Simulation summary

Compound	Symmetry	System	Theory	Remark	Highest zone-center phonon [cm⁻¹]
InGa2P3	I-4m2	-	GFN1-xTB (tight binding)	without LO-TO splitting	348
MgZn7O8	P3m1, no. 156	+3% biaxial strain parallel to (0001), zero out-of-plane strain	DFT (PBEsol)	without LO-TO splitting	496
ThOsH6	R-3m, no. 166	+3% biaxial strain parallel to (10-10), zero out-of-plane strain	r2SCAN meta-GGA	without LO-TO splitting	2085
HfZrCdAg	P4mm, no. 99	-	DFT (PBEsol)	without LO-TO splitting	188